Simulation summary

antipolar orthorhombic (Pbca) Hf0.5Zr0.5O2 with Nb on 6.25% of the cation sites and N on 3.12% of the anion sites (stress-free, one quasi-random Hf15Zr15Nb2O62N2 cell) was studied in r2SCAN+rVV10, where its effective coordination of N atoms equals 3.8, its average bond length of N equals 2.107 Å, its effective coordination of O atoms equals 3.4 and its average bond length of O equals 2.136 Å.

Within r2SCAN+rVV10, wurtzite-structure AlN containing 25 at.% beryllium and 25 at.% tin relative to total cations (no applied stress, one SQS realization with cell contents Al24Be12Sn12N48) is found to have an effective coordination of N atoms of 3.8 and an average bond length of N of 1.898 Å.

Within r2SCAN+rVV10, sphalerite-structure Al0.67Sc0.33N:Gd (12.5 at.% of cations) (no applied stress, one SQS realization with cell contents Al26Sc16Gd6N48) is found to have an effective coordination of N atoms of 3.7 and an average bond length of N of 1.987 Å.

Within r2SCAN+rVV10, Al0.75Sc0.25N:In (16.7 cat%), layered hexagonal structure with the layers fixed flat (no applied stress, one SQS realization with cell contents Al28Sc12In8N48) is found to have an effective coordination of N atoms of 4.4 and an average bond length of N of 2.031 Å.

GaN:Mg,O (rock salt, Mg cation fraction 4.17%, O anion fraction 4.17%) (no applied stress, one SQS realization with cell contents Ga46Mg2N46O2) was studied in r2SCAN+rVV10, where its effective coordination of N atoms equals 6.0 and its average bond length of N equals 2.103 Å.

sphalerite-structure Al0.67Sc0.33N:Gd (2.08 at.% of cations) (no applied stress, one SQS realization with cell contents Al31Sc16GdN48) was studied in r2SCAN+rVV10, where its effective coordination of N atoms equals 3.8 and its average bond length of N equals 1.956 Å.

Within r2SCAN+rVV10, wurtzite-structure GaN containing 4.17 at.% strontium and 4.17 at.% zirconium relative to total cations (no applied stress, one SQS realization with cell contents Ga44Sr2Zr2N48) is found to have an effective coordination of N atoms of 3.8 and an average bond length of N of 1.957 Å.

zinc blende Ga0.75Sc0.25N with B on 16.7% of the cation sites (stress-free, one quasi-random Ga28Sc12B8N48 cell) was studied in r2SCAN+rVV10, where its effective coordination of N atoms equals 2.9 and its average bond length of N equals 1.792 Å.

Within r2SCAN+rVV10, AlN, layered hexagonal, buckling suppressed by constraint, cation-site dopants Ca (12.5%) and Si (12.5%) (no applied stress, one SQS realization with cell contents Al36Ca6Si6N48) is found to have an effective coordination of N atoms of 4.1 and an average bond length of N of 1.938 Å.

wurtzite-structure AlN containing 16.7 at.% magnesium and 16.7 at.% hafnium relative to total cations ((0001) film, in-plane biaxial strain +2%, a single quasi-random Al32Mg8Hf8N48 configuration) was studied in r2SCAN+rVV10, where its effective coordination of N atoms equals 3.8 and its average bond length of N equals 1.956 Å.

wurtzite-structure Al0.75Sc0.25N with 6.25% cation-site occupancy by hafnium and 2.08% charge-compensating metal-site vacancies ((0001) film, in-plane biaxial strain +1%, a single quasi-random Al32Sc12Hf3N48 configuration) was studied in r2SCAN+rVV10, where its effective coordination of N atoms equals 3.7 and its average bond length of N equals 1.950 Å.

layered hexagonal (held flat) Al0.83Sc0.17N with In on 8.33% of the cation sites (stress-free, one quasi-random Al36Sc8In4N48 cell) was studied in r2SCAN+rVV10, where its effective coordination of N atoms equals 4.5 and its average bond length of N equals 1.996 Å.